Simulation summary

Crystal & Symmetry & Functional & Acoustic-mode share of the resistance to electron transport, to the nearest 5 percent [%] & Basal-plane electron mobility (tetragonal, trigonal or hexagonal crystal) [cm² V⁻¹ s⁻¹] \\
\hline
RbAuTe₂ & P4/mbm, no. 127 & PBEsol, with HSE06's band energies & 5 & 2 \\